Within r²SCAN+rVV10, the band of the bend of OH bonded to Hf (one mode per cell) at the reacting site before the step O-H* + TiCl4 → O-TiCl3* + HCl on hydroxylated monoclinic HfO2(-111), with 2.3 terminal OH and 2.3 bridging OH per nm² (1.3 nm² cell) (remark: not checked against measurements) is found to have an infrared intensity (per cell, field normal to the surface) of 23 km/mol.
Within RPBE//rev-vdW-DF2, Cu(hfac)(vtms) adsorbed on Al-terminated θ-CuAl2(001) precovered with 13.7 H per nm² (1.83 nm² cell, hfac: hexafluoroacetylacetonate, vtms: vinyltrimethylsilane, SiC5H12) (remark: the same calculation in rev-vdW-DF2 missed its lab check on clean surfaces; the surface itself rearranges; the layer rearranges into a higher form than its reference, and a lower one may exist; it may split as it lands; may include a further rebuilding of the surface) is found to have an adsorption energy (negative if bound) of -0.10 eV.
Within HSE06-D3(BJ)//r²SCAN+rVV10, the reaction SnCl2(g) → SnCl2* (addition to dangling bonds; the Sn atom bridges the two sites) at neighbouring atoms of two dimers in one row (bare Ge and bare Ge) on clean Ge(001)-2×1 (2.56 nm² cell) (remark: not checked against measurements; one of the step's bonds has already formed) is found to have an adsorption energy before reaction (negative if bound) of -2.26 eV.
The reaction Si-OH + H2S → Si-SH + H2O of one molecule with one Si-OH bond in amorphous SiO2 with one OH group per six Si atoms (Si36O75H6 model) (mean value for 3 representative bonds) was studied in r²SCAN+rVV10 (remark: barely checked against measurements; the glass is a bond-switching model; probably about 0.2 eV too low, to judge by coupled cluster on molecules; at some sites a higher saddle may lie on the way), where its transition-state energy (relative to the free gas and the empty glass) equals 1.50 eV and its activation barrier (from the molecule's lowest state beside the bond) equals 1.92 eV.
Within HSE06-D3(BJ)//r²SCAN+rVV10, the reaction Sn* + 4 F* + Htfac(g) → Sn vacancy + SnF3(tfac)(g) + HF(g) (tfac = trifluoroacetylacetonate) at a top Sn atom (originally bonded to 6 F) on SnF4(001) (1.65 nm² cell) (remark: r2SCAN+rVV10 missed its lab check on which materials etch) is found to have an overall reaction energy per atom removed of 3.76 eV.
The H_i-O_i defect pair in Mo (Im-3m, No. 229) (supercell, N_sites = 108) was studied in RPBE on rescaled r²SCAN geometries (remark: not checked against measurements; only an order of magnitude, with no vibrational entropy), where its log10 of the equilibrium pairing constant (the pairs' concentration over the product of the lone atoms', all per host atom, in dilute solution at 100 °C) equals 3.4 and its log10 of the equilibrium pairing constant (the pairs' concentration over the product of the lone atoms', all per host atom, in dilute solution at 400 °C) equals 2.2.
A surface In atom (bonded to 2 P, and to N of the adsorbate; 0.7 Å below the adsorbate-free surface's top heavy atom) beside reacted NF3 (split into N (on In and P), 2 × F (on P) and F (on In)) on clean InP(110) (0.68 nm⁻² coverage) was studied in r²SCAN+rVV10 (remark: other products may be lower), where its bond length In-P equals 2.52 Å and its bond length In-N (to the adsorbate) equals 2.24 Å.
Within r²SCAN+rVV10, adsorbed O2 on a bare β-Si3N4 (10-10) surface (adsorbed as the whole molecule, 0.76 per square nanometre) (remark: not checked against measurements; a bond of the surface opens) is found to have an adsorption energy (negative if bound) of -4.31 eV.
Within r²SCAN, an H atom (neighbours Ga at 1.73 Å (which has 5 O), Zn at 1.75 Å (4 O); nearest O at 2.50 and 2.67 Å) at an O vacancy with one H 2.8 Å away (charge -1; as H on metal; the missing O was bonded to 3 In; the metals nearest to the vacant site are In at 1.9 Å, In at 2.0 Å, In at 2.5 Å, In at 3.1 Å and In at 3.2 Å) in amorphous In-Ga-Zn oxide (In:Ga:Zn = 4:2:3) (remark: such values missed their lab check, which had only other elements; a learned potential made the glass; metals trap two of the electrons, and in HSE06 such forms are almost never as stable as charge +1; the sign means little, as η is near 1) is found to have a quadrupole coupling C_Q of ²H of -0.039 MHz and a field-gradient asymmetry η of 0.96.
Within RPBE on r²SCAN geometries, Cu_Ta in a-Ta4N5 (sample mean, one value per site) (remark: not checked against measurements; a learned potential made the glass; some hops differ from the host atom's; only 1 site gave a value; sites were chosen for an easy hop of the host's atom) is found to have a binding energy to a neighbouring Ta vacancy (positive if they attract) of -0.77 eV.
Within r²SCAN, indium at the coincidence-lattice interface between Mo(110) and the Si-terminated (111) face of cubic 3C-SiC (1 solute per 0.84 nm², 6:5 surface unit cell match, twist angle 19.5°, SiC strain 2.3% and 0.2%) (remark: this method missed its lab check; an idealized interface, with no sites tried inside the SiC; includes a transfer of charge that parted faces wouldn't have) is found to have a Rice-Wang change in the work of separation per solute atom (negative if embrittling) (solute on the SiC fracture surface) of -2.10 eV and a change in the work of separation per area (solute on the SiC fracture surface) of -0.40 J/m².
An O atom (neighbours Ga at 1.79 Å (which has 4 O), Ga at 1.89 Å (5 O), Ga at 2.00 Å (6 O)) in amorphous indium gallium oxide with an atomic In:Ga ratio of 1:2 (pristine structure from quench run 2, 1 eV line broadening, absolute energy scale set by the measured peak of ZnO) was studied in r²SCAN with a full core hole (remark: not checked against measurements; a learned potential made the glass), where its peak cross-section of the O K-edge absorption (1st of 3 peaks) equals 1.43 Mb, its peak cross-section of the O K-edge absorption (2nd of 3 peaks) equals 0.92 Mb and its peak cross-section of the O K-edge absorption (3rd of 3 peaks) equals 0.71 Mb.